First-principles data

Crystal & Space group & Case & Method & Remark & Result \\
\hline
C₃MoTi₃ & Cmcm & (0 0 1) slab, film thickness 10.7 Å & HSE12s & - & N(E) within ~0.2 eV of EF 0.244 states/eV per atom \\
Ca6Pd5Ag & Cmmm & (010) surface, 22.3 Å film & PBEsol & - & surface energy γ 0.8 J/m^2 \\
D88 Si₃Zr₅ & - & Si-site Zn (Zn_Si), 1 in every 12 substituted & PBEsol & - & N(E) within ~0.4 eV of EF 0.553 states/eV per atom \\
PdSe₆WZr & - & neutral W antisite on the Se site (W_Se) (site 6 of 6) in a sheet, cell size N_atoms = 27 & HSE03+SOC & - & N(E) within ~0.4 eV of EF 0.209 states/eV per atom \\
chromium pentafluoride & Pbcm & Cr-site Mn (Mn_Cr), 1 in every 4 substituted & rVV10 & - & energy of substitution 1.4 eV \\
SSe₃Sn₂ & Cm & two-dimensional (2D) nanosheet, 2 monolayers & GW (G₀W₀@PBE) & - & calculated band gap 1.7 eV \\
Ag2CuIn4 & C2/m & (100) surface, 11.9 Å film & HSE03 & doubtful: it includes the strain energy of another functional's geometry & surface energy γ 0.7 J/m^2 \\
Ag₂HfS₆Ti₂ & P-31m & Ti-site Mg (Mg_Ti), with 25% magnesium & PBEsol+DMFT & - & largest paramagnetic-state d-shell local moment at long times 0.465 μ_B; highest instantaneous on-site magnetic moment of the d electrons 1.535 μ_B \\
Cu₆NiSc₂ & C2/m & (1 0 0) slab, film thickness 10.9 Å & HSE06 & - & calculated band gap 0.0 eV \\
Li₂MnO₆Te & R3 & Te-site Se (Se_Te), 1 in every 4 substituted & PBEsol & - & total magnetization of the cell 12 μ_B; maximum local spin moment 2.449 μ_B \\
LaO₆PtSb & P312 & - & PBEsol & without LO-TO splitting & ω_max(Γ) 661 cm-1 \\
Nb₄Pd₅ & I4/mmm & neutral vacancy on the Nb sublattice (V_Nb), cell size N_atoms = 27 & HSE06 & - & N(E) within ~0.4 eV of EF 0.602 states/eV per atom \\